Within DFT (r2SCAN), the (0 0 1) intermetallic YFeRh4Ga2 surface (space group P4/mmm) (terminated by half a plane of YGa, with 2 Rh beneath) is found to have a work function of 2.72 eV.
The (102) surface of GdCu2Sn2 (space group P4/nmm) (ending in Cu over Gd) was studied in DFT (r2SCAN), where its work function equals 4.15 eV.
The (0 0 1) facet of ZrTi4N (zirconium titanium nitride) (space group C2/c) (Zr-terminated, with Ti beneath) was studied in DFT (r2SCAN), where its work function equals 3.11 eV.
Within DFT (r2SCAN), the (1 1 0) facet of Ir3Si (iridium silicide) (space group I4/mcm) (Ir-terminated, with 2 Ir beneath) is found to have a work function of 5.25 eV.
the (1 0 1) intermetallic NiGa5 surface (space group I4/mcm) (terminated by half a plane of Ga, with Ga, Ni, Ga, 3 Ga and Ga beneath) was studied in DFT (r2SCAN), where its work function equals 4.39 eV.
The (001) surface of Er2Ni2In (space group Cmmm) (ending in 2 Er over Ni2In) was studied in DFT (r2SCAN), where its work function equals 3.21 eV.
the (0001) intermetallic CaCuBi surface (space group P63/mmc) (terminated by half a plane of Ca, with CuBi beneath) was studied in r2SCAN+rVV10, where its work function equals 1.79 eV.
Within DFT (r2SCAN), the (110) surface of Np2Co2In (space group P4/mbm) (ending in Np over 2 In) is found to have a work function of 3.29 eV.